{"formula": "In2GaAlAs4", "sg": "R3m", "case": "neutral As vacancy (next to 3 Al and 1 Ga), 32-atom cell", "xc": "r²SCAN", "calculated gap between filled and empty levels [eV]": 0.000}
{"formula": "ScAl2Si2", "sg": "P-3m1, trigonal", "xc": "DFT-LDA", "density of states within about 0.4 eV of the Fermi level [states/eV per atom]": 0.345}
{"formula": "Ta2Ir2AlSb (110)", "sg": "I-42d, tetragonal", "case": "4.3 Å thick", "xc": "PET-MAD-S 1.6 (machine-learned potential)", "surface energy [J/m²]": 2.13}
{"formula": "CuIrIn4", "sg": "P4/mmm, tetragonal", "xc": "MS-PBEl", "density of states within about 0.4 eV of the Fermi level [states/eV per atom]": 0.413}
{"formula": "CaZnAsH", "sg": "R-3m", "xc": "HSE", "volume [Å³ per atom]": 18.1}
{"formula": "Sr5SSe4", "sg": "I4/mmm, tetragonal", "case": "neutral Sr vacancy (next to 4 S and 2 Se), 30-atom supercell, referenced to the pure elements", "xc": "GGA-PBEsol", "defect formation energy [eV]": 7.18}
{"formula": "SnSi15", "sg": "Pmm2, orthorhombic", "case": "Ge substitutional on Si (site 2 of 11), 1-in-30 replacement", "xc": "evGW0@PBEsol", "calculated widest gap near the Fermi level [eV]": 0.575, "calculated gap between filled and empty levels [eV]": 0.575}
{"formula": "MnTe2", "sg": "P-3m1", "case": "Al substituting for Mn, 1 in 9", "xc": "rVV10", "substitution energy [eV]": -0.21}
{"formula": "CuSbS", "sg": "Pnma, orthorhombic", "case": "Bi substitutional on Sb, 1-in-8 replacement", "xc": "r²SCAN", "lattice constant a [Å]": 12.00, "lattice constant b [Å]": 4.008, "lattice constant c [Å]": 5.655, "mean distance from the doped site to its 4 nearest neighbours [Å]": 2.836, "change in volume per atom [%]": 0.777}
{"formula": "CsMgTlCl6", "sg": "P312", "case": "(11-20) surface, 9.9 Å film", "xc": "HSE", "ionization potential [eV]": 7.92}
{"formula": "Sn3PbHgSe5", "sg": "Cm, monoclinic", "xc": "MACE-MPA-0 (machine-learned potential)", "remark": "doubtful: the cells may differ in a second way, such as a distortion that only some of them made, so their differences needn't come from the stated change", "volume [Å³ per atom]": 27.4}
{"formula": "Ga2NP", "sg": "Cm", "xc": "HSE", "calculated widest gap near the Fermi level [eV]": 0.792, "calculated gap between filled and empty levels [eV]": 0.792}
{"formula": "cubic CaF2", "case": "O substitutional on F, with 3.12% oxygen", "experiment": "undoped CaF2 (Fm-3m): band gap = 12.6 eV", "xc": "sX-LDA", "remark": "doubtful: the run may have ended in a false, metastable or unconverged electronic or spin state", "calculated widest gap near the Fermi level [eV]": 4.743, "calculated gap between filled and empty levels [eV]": 1.492}
{"formula": "In3Se2", "sg": "Fdd2", "case": "(100) surface, 9.1 Å film", "xc": "GGA-PBEsol", "mean distance to the nearest neighbour [Å]": 2.715, "distance between the film's outermost nuclei [Å]": 8.706, "shortest distance between two atoms [Å]": 2.685}
{"formula": "TiSn2S6", "sg": "P-31m, trigonal", "xc": "DFT-LDA", "remark": "doubtful: it relaxed to a cell whose proportions differ from the given one's by over 8%; without LO-TO splitting", "top optical phonon [cm⁻¹]": 333}
{"formula": "Ba2Zn2O2SeTe", "sg": "P3m1", "xc": "r²SCAN", "lattice constant a [Å]": 4.249, "lattice constant c [Å]": 12.51}